Computed values

orthorhombic Y₃Ni(021) surface (Pnma) | DFT-r2SCAN | work function 3.2 eV
W2Al (P42/mnm), (310) surface | DFT-r2SCAN | surface formation energy 2.8 J/m2